First-principles data

| formula | method | remark | refractive index at 1550 nm |
|---|---|---|---|
| Te<sub>67</sub>Si<sub>33</sub> glass | r2SCAN with HSE06's shift | a learned potential made the glass | 2.893 |
| Se<sub>40</sub>Si<sub>36</sub>S<sub>14</sub>Sb<sub>10</sub> glass | r2SCAN with HSE06's shift | a learned potential made the glass | 2.436 |
| Te<sub>85</sub>Si<sub>15</sub> glass | r2SCAN with HSE06's shift | a learned potential made the glass | 4.200 |
| Te<sub>63</sub>Si<sub>37</sub> glass | r2SCAN with HSE06's shift | a learned potential made the glass | 3.007 |